First-principles data

Within LDA, the hexagonal Sc2WOs3 (11-20) surface (P63/mmc, hexagonal) is found to have a specific surface energy of 2.85 J/m². orthorhombic V5MoGeSi (Pmm2, orthorhombic) was studied in r2SCAN, where its atomic volume equals 13.3 Å³ per atom. rhombohedral ZnNi4O5 (R-3m, rhombohedral) was studied in r²SCAN+U, where its site magnetic moment (max.) equals 1.66 μ_B, its magnetization equals 0.00 T and its energy advantage of parallel spin alignment over the best alternative arrangement equals -81 meV per magnetic atom. Within r2SCAN, the monoclinic Cu3CoAl2O6 (010) surface (C2/m, monoclinic) (no spin) (remark: may be polar) is found to have a specific surface energy of 1.66 J/m². monoclinic Ca2AlVO6 (P21/c, monoclinic) was studied in r²SCAN+U, where its formation energy per atom equals -3.11 eV/atom. Within r²SCAN+rVV10, a (012)-oriented surface of uzonite (tetraarsenic pentasulfide) is found to have a specific surface energy of 0.19 J/m². tetragonal NiGe5As4 (I-4, tetragonal) (temperature: 300) was studied in Boltzmann equation in PET-MAD, on a structure that the potential relaxed and DFT didn't (remark: without scattering by electrons; metallic, and in good metals electrons carry most of the heat; the lattice part leaves out scattering by electrons, so may be too high), where its MLIP-BTE κl ∥ b at 300 K equals 12.60 W/mK and its c-axis lattice thermal conductivity at 300 K from the Boltzmann transport equation with a machine-learned potential equals 13.47 W/mK. Within DD-r²SCANH with spin-orbit coupling, HgIn4P4S (R3m) is found to have a calculated energy gap of 1.24 eV. tetragonal GaCrTeO6 (P42nm, tetragonal) was studied in r²SCAN+U, where its site magnetic moment (max.) equals 2.43 μ_B, its magnetization equals 0.00 T and its energy advantage of parallel spin alignment over the best alternative arrangement equals -2 meV per magnetic atom. Within r2SCAN, cubic antimony phosphide (Fm-3m, cubic) is found to have a net magnetization of 0.00 μB per atom. CsVN2 (Immm) was studied in HSE06, where its calculated energy gap equals 1.70 eV. rhombohedral Zr2BeBN (R3m, rhombohedral) was studied in PBEsol, where its 300 K nanowire resistivity for a square cross section 8 nm on a side equals 40.2 μΩ-cm.